Computed values

Calculations on Ga3Cu2La (P6/mmm) (under biaxial strain of +0.8% in the (10-10) plane) with HISS yield a computed Eg of 0.00 eV.